Calculated properties

## ZrMn2S4 (No. 91)
r2SCAN results
Mn–S nearest-neighbor distance: 2.38 Å
Zr–S nearest-neighbor distance: 2.51 Å

## Ga2AuHf2 (No. 127)
r2SCAN results
first-neighbor distance r(Ga–Ga): 2.47 Å
Au–Ga nearest-neighbor distance: 2.56 Å
Hf–Ga nearest-neighbor distance: 2.79 Å

## Y4RhBi (P21/m)
r2SCAN results
Y–Rh nearest-neighbor distance: 2.66 Å
Y–Bi nearest-neighbor distance: 3.18 Å

## TcBaTl2I8 (No. 2)
r2SCAN+rVV10 results
Tc–I nearest-neighbor distance: 2.70 Å
Tl–I nearest-neighbor distance: 3.32 Å
Ba–I nearest-neighbor distance: 3.37 Å

## Co2ScSi4 (No. 62)
r2SCAN results
Co–Si nearest-neighbor distance: 2.27 Å
Sc–Si nearest-neighbor distance: 2.68 Å

## Fe3V4Zr2C3 (No. 15)
r2SCAN results
V–C nearest-neighbor distance: 1.99 Å
Zr–C nearest-neighbor distance: 2.32 Å
first-neighbor distance r(Fe–Fe): 2.58 Å

## La2PdGe2 (C2/m)
r2SCAN results
first-neighbor distance r(Ge–Ge): 2.49 Å
Pd–Ge nearest-neighbor distance: 2.58 Å
La–Ge nearest-neighbor distance: 3.04 Å
La–Pd nearest-neighbor distance: 3.12 Å

## Hf6CN (P-31c)
r2SCAN results
Hf–N nearest-neighbor distance: 2.24 Å
Hf–C nearest-neighbor distance: 2.26 Å

## RuAm2LiO6 (No. 14)
r2SCAN results
Li–O nearest-neighbor distance: 1.97 Å
Ru–O nearest-neighbor distance: 1.97 Å
Am–O nearest-neighbor distance: 2.29 Å

## Au5Ag3 (No. 2)
r2SCAN results
Ag–Au nearest-neighbor distance: 2.87 Å
first-neighbor distance r(Au–Au): 2.87 Å

## Rh4YGe2 (No. 62)
r2SCAN results
Rh–Ge nearest-neighbor distance: 2.38 Å
Y–Rh nearest-neighbor distance: 2.78 Å

## Sc2FePtC (P4/mmm)
r2SCAN results
Fe–C nearest-neighbor distance: 1.82 Å
Sc–C nearest-neighbor distance: 2.27 Å
Sc–Pt nearest-neighbor distance: 2.91 Å

## MnN2H4SO4 (No. 56)
r2SCAN results
N–H nearest-neighbor distance: 1.02 Å
S–O nearest-neighbor distance: 1.48 Å
Mn–O nearest-neighbor distance: 2.17 Å

## AgNi2Ca2 (No. 71)
r2SCAN results
first-neighbor distance r(Ni–Ni): 2.34 Å
Ni–Ag nearest-neighbor distance: 2.62 Å
Ca–Ni nearest-neighbor distance: 2.94 Å

## La3AcO4Cl4 (Pmm2)
r2SCAN results
La–O nearest-neighbor distance: 2.37 Å
Ac–O nearest-neighbor distance: 2.46 Å
Ac–Cl nearest-neighbor distance: 3.18 Å
La–Cl nearest-neighbor distance: 3.20 Å

## Ni4La3Ge4 (No. 71)
r2SCAN results
Ni–Ge nearest-neighbor distance: 2.37 Å
La–Ni nearest-neighbor distance: 3.13 Å